First-principles data

crystal & symmetry & method & remark & result & measured \\
\hline
rhombohedral Co₄Ge₂MnTi & R3̄m & DFT (r2SCAN) & - & largest atomic moment 3.32 μB; magnetisation 0.86 T; size of the spin polarisation at Fermi level 100 %; lead of parallel spins over the best other order 26 meV per magnetic atom & Co2Mn0.5Ti0.5Ge (alloy, Fm-3m): saturation moment per atom = 0.85 μB (low temperature compared to Tc, SQUID magnetometry) \\
V4O5 & I4/m & hybrid DFT (HSE06) & - & largest atomic moment 1.78 μB; magnetisation 0.00 T; lead of parallel spins over the best other order -259 meV per magnetic atom & - \\
triclinic Ni₃O₅Ti & P1̄ & r²SCAN+U & - & largest atomic moment 1.68 μB; magnetisation 0.00 T; lead of parallel spins over the best other order -48.1 meV per magnetic atom & - \\
YV6W & P4/nmm & DFT (r2SCAN) & - & largest atomic moment 1.83 μB; magnetisation 0.00 T; size of the spin polarisation at Fermi level 0.00 %; lead of parallel spins over the best other order -74 meV per magnetic atom & - \\
triclinic Cu₂GeO₅ & P1̄ & DFT (r2SCAN) & - & largest atomic moment 1.04 μB; magnetisation 0.28 T; lead of parallel spins over the best other order -74 meV per magnetic atom & - \\
orthorhombic HfO₅W₂ & Cmcm & r²SCAN+U & - & largest atomic moment 1.44 μB; magnetisation 0.00 T; lead of parallel spins over the best other order -55 meV per magnetic atom & - \\
monoclinic O₅RhSr₃ & C2/c & DFT (r2SCAN) & the magnetic order is undecided & largest atomic moment 0.54 μB; magnetisation 0.09 T; size of the spin polarisation at Fermi level 100 %; lead of parallel spins over the best other order 2 meV per magnetic atom & - \\
tetragonal As₃BaMn₃Ni & P4/nmm & DFT (r2SCAN) & - & largest atomic moment 3.92 μB; magnetisation 0.00 T; size of the spin polarisation at Fermi level 0.00 %; lead of parallel spins over the best other order -345 meV per magnetic atom & - \\